Simulation summary

formula & symmetry & theory & incompressibility [GPa] \\
\hline
monoclinic Cd$_{3}$Zn$_{3}$Hg$_{4}$S$_{6}$Te$_{4}$ & Cm, no. 8 & Stillinger-Weber (force field) & 63 \\
tetragonal CrTi$_{2}$Zr$_{2}$N$_{5}$ & I4/mmm, no. 139 & MACE-MPA-0 (machine-learned potential) & 251 \\
monoclinic Sn$_{2}$ZnCdRb$_{4}$ & C2/m, no. 12 & PBEsol & 14 \\
NaLi2AgI4 & Aem2 & r2SCAN & 17 \\
cubic GaNiCoTi & F$\bar{4}$3m, no. 216 & PBEsol & 195 \\
InSbS & C2/m & PET-OMat-S+D3(BJ) (machine-learned potential) & 21 \\
monoclinic Zr$_{4}$CO & P2/m, no. 10 & r2SCAN & 146 \\
tetragonal Pb$_{2}$Pt$_{5}$Hf & I4/mmm, no. 139 & r2SCAN & 164 \\
Ni6Au2Sn4BiSb & P1 & PET-OMat-S (machine-learned potential) & 102 \\
K2Li2SnTe4 & Fmm2 & MACE-MPA-0+D3(BJ) (machine-learned potential) & 21 \\
monoclinic HfH$_{2}$S$_{2}$ & C2/m, no. 12 & PET-OMAD-S+D3(BJ) (machine-learned potential) & 23 \\
monoclinic Ru$_{8}$Si$_{3}$Ge & Pm, no. 6 & PET-OMat-S (machine-learned potential) & 249 \\
monoclinic AgBaI$_{3}$ & C2/m, no. 12 & PBEsol & 20 \\
hexagonal Ag$_{3}$Sb & P6$_{3}$/mmc, no. 194 & PBEsol & 100 \\
YInIr2O7 & Imma & PBEsol & 212 \\
Nb4WSi3 & I4/mcm & PET-OMat-S (machine-learned potential) & 197 \\